DFT results

LDA run on Ti2S3 (R-3), Cl dopant on a S site, 1/18 substitution finished: DOS within ~0.4 eV of EF = 0.677 states/eV per atom
HSEsol run on CdYCu (P-62m) finished: calculated electronic band gap = 0.00 eV
HSE06 run on H2MnPCO6 (C2/m), As dopant on a P site, 1/4 substitution finished: calculated largest energy gap near the Fermi level = 4.362 eV, calculated occupied-unoccupied gap = 4.362 eV, net μ_spin per cell = 20 Bohr magnetons, maximum local spin moment = 4.470 Bohr magnetons
r²SCAN run on Sr2Mn3As2O2 (I4/mmm), (100)-oriented surface, 7.8-Å-thick slab finished: DOS within ~0.2 eV of EF = 0.298 states/eV per atom, degree of spin polarisation around EF = 13.82 %, maximum local spin moment = 4.223 Bohr magnetons
r²SCAN run on La3CoGa3Ge2 (P31m), neutral Ga-on-La antisite, 27-atom cell, from the pure elements finished: E_form = 2.68 eV
r2SCAN+rVV10 run on Pt3In8Ga (Pm-3m), Al dopant on a Pt site, 1/6 substitution finished: substitution energy E_sub = 2.13 eV
PBEsol run on ordered Ge0.5Si0.5O2 (P-42_1m), (001)-oriented surface, 11.2-Å-thick slab finished: ionisation energy = 6.40 eV
r2SCAN+rVV10 run on In5AlAs2Sb4 (Pm), Pb dopant on an In site (site 1 of 5), 1/10 substitution finished: substitution energy E_sub = 1.13 eV
r²SCAN run on CaCuBi, film, in (110) orientation,, around 9 angstroms thick, outermost calcium swapped out for barium finished: calculated electronic band gap = 0.00 eV
r2SCAN+SOC run on HfTaTi2Se8 (Cm) finished: DOS within ~0.4 eV of EF = 0.382 states/eV per atom
HSE06 run on akimotoite (MgSiO3) (R-3), Rh dopant on a Mg site, 1/14 substitution (remark: doubtful: it includes the strain energy of another functional's geometry) finished: substitution energy E_sub = 5.92 eV
r2SCAN+rVV10 run on Nb5Si3 (P63/mcm), Mn substituting for Nb (8-fold site), 1 in 20 finished: DOS within ~0.4 eV of EF = 0.673 states/eV per atom, degree of spin polarisation around EF = 2.50 %, net μ_spin per cell = 2.145 Bohr magnetons, maximum local spin moment = 2.981 Bohr magnetons
HSE06 run on Cu2ZnSnSe4 (I-42m), B substituting for Sn, 1 in 4 (remark: doubtful: it includes the strain energy of another functional's geometry) finished: substitution energy E_sub = 1.92 eV
LDA run on Mg2Zn2S3Se (R3m), Cd dopant on a Zn site (next to 4 S), 1/8 substitution (remark: doubtful: it includes the strain energy of another functional's geometry) finished: substitution energy E_sub = 0.45 eV
r2SCAN+rVV10 run on Sr2NiCu (R3m), (11-20)-oriented surface, 8.3-Å-thick slab finished: DOS within ~0.2 eV of EF = 0.687 states/eV per atom
mBEEF run on RbKSn2Bi2 (P3m1), Sb dopant on a Bi site (site 2 of 2), 1/8 substitution (remark: doubtful: it includes the strain energy of another functional's geometry) finished: substitution energy E_sub = -0.19 eV
r²SCAN run on Al2MoO6 (P42/mnm), (100) surface, 9.0 Å film finished: specific surface energy = 1.29 J m-2
rVV10 run on PdSeO3 (C2/m), sheet, 2 layers finished: ionisation energy = 5.05 eV
TM run on Ru5Co4Ni (P4/m) finished: DOS within ~0.4 eV of EF = 1.230 states/eV per atom, degree of spin polarisation around EF = -5.07 %, maximum local spin moment = 0.913 Bohr magnetons
PBEsol run on BaPdNiZn (R3m) finished: DOS within ~0.4 eV of EF = 0.550 states/eV per atom
HSE06 run on Ta3C2 (R-3m), Zr dopant on a Ta site (6-fold site), 1/21 substitution finished: DOS within ~0.4 eV of EF = 0.252 states/eV per atom
MACE-MPA-0 (machine-learned potential) run on Ti2CoNiSi2 (Pmc2_1) finished: softest optical mode frequency at q = 0 (negative if unstable) = 122.7 cm^-1
r²SCAN run on ScZrRuAg (P4mm), (110)-oriented surface, 6.7-Å-thick slab finished: specific surface energy = 1.49 J m-2
HSEsol run on CsCa2O6I (R3) finished: calculated electronic band gap = 4.30 eV